Computed values

Crystal  Space group  Case  Method  Remark  Result
orthorhombic HfZrTa$_{2}$O$_{8}$  No. 21  -  PBE  doubtful  density of states N(E) averaged over approximately E$_{F}$ ± 0.4 eV 0.460 states/eV per atom
monoclinic NiPtAg$_{6}$Cu$_{8}$  No. 6  (010) in-plane biaxial strain of -2.4%  PBEsol  -  density of states N(E) averaged over approximately E$_{F}$ ± 0.4 eV 0.386 states/eV per atom; mean in-plane stress σ$_{∥}$ (positive = tensile) -5.219 GPa
cubic NiCo$_{2}$Te$_{4}$  No. 227  -  WC  -  density of states N(E) averaged over approximately E$_{F}$ ± 0.4 eV 0.466 states/eV per atom
YBCO (YBa2Cu3O7)  -  -0.5% biaxial strain in the (001) plane  PBEsol  -  density of states N(E) averaged over approximately E$_{F}$ ± 0.4 eV 0.304 states/eV per atom; ΔE vs. the undeformed cell 0.660 meV atom⁻¹; mean in-plane stress σ$_{∥}$ (positive = tensile) -1.602 GPa
Pd4Au3Ag2In3  P-3m1  at 6 GPa  r2SCAN  -  density of states N(E) averaged over approximately E$_{F}$ ± 0.4 eV 0.309 states/eV per atom
trigonal WReS$_{4}$  No. 164  -  r2SCAN  doubtful  density of states N(E) averaged over approximately E$_{F}$ ± 0.4 eV 0.425 states/eV per atom
monoclinic Al$_{13}$Os$_{4}$  No. 12  +3.6% shear, axes [001] and [010]  PBEsol  -  density of states N(E) averaged over approximately E$_{F}$ ± 0.4 eV 0.251 states/eV per atom; ΔE vs. the undeformed cell 5.757 meV atom⁻¹; shear stress τ 3.363 GPa
monoclinic PbSiCSn  No. 8  -  PBEsol  -  density of states N(E) averaged over approximately E$_{F}$ ± 0.4 eV 0.334 states/eV per atom
trigonal HfV$_{4}$S$_{5}$Se$_{5}$  No. 156  at 4 GPa  optB86b-vdW  doubtful  density of states N(E) averaged over approximately E$_{F}$ ± 0.4 eV 0.618 states/eV per atom; degree of spin polarisation around E$_{F}$ 5.37 %; highest spin magnetic moment among all atomic sites 0.633 μ_B
WCoGe  P-62m  no spin  r2SCAN  -  density of states N(E) averaged over approximately E$_{F}$ ± 0.4 eV 1.037 states/eV per atom
monoclinic Nb$_{6}$C$_{5}$  No. 12  -  PBE  -  density of states N(E) averaged over approximately E$_{F}$ ± 0.4 eV 0.355 states/eV per atom
VO$_{2}$(B)  No. 12  +5.4% shear, axes [010] and [001]  PBE  -  density of states N(E) averaged over approximately E$_{F}$ ± 0.4 eV 0.385 states/eV per atom; degree of spin polarisation around E$_{F}$ 95.13 %; highest spin magnetic moment among all atomic sites 1.273 μ_B